Computed values

According to DFT-HSE06, N on O's site in alpha-Al2O3 (space group R-3c) (charge 0, spin 1/2, about C2 symmetry, nucleus: Al with 5 O at 1.86 to 2.00 Å and 1 N at 1.89 Å, 1.89 Å from the atom with the most spin, mean of 2 alike) (remark: the isotropic part lacks core polarization) has a ²⁷Al principal hyperfine constant A_ii (smallest in magnitude) of -16.9 MHz, an aluminum-27 A-tensor principal value ranked second by magnitude of -21.9 MHz and an aluminum-27 A-tensor principal value with the largest magnitude of -22.1 MHz.
According to DFT-HSE06, an aluminum vacancy complexed with a hydrogen interstitial in wurtzite AlN (charge 0, spin 1, about Cs symmetry, nucleus: Al with 4 N at 1.84 to 1.92 Å, 4.55 Å from the atom with the most spin) (remark: the isotropic part lacks core polarization) has a ²⁷Al principal hyperfine constant A_ii (smallest in magnitude) of -3.17 MHz, an aluminum-27 A-tensor principal value ranked second by magnitude of -4.68 MHz and an aluminum-27 A-tensor principal value with the largest magnitude of -4.68 MHz.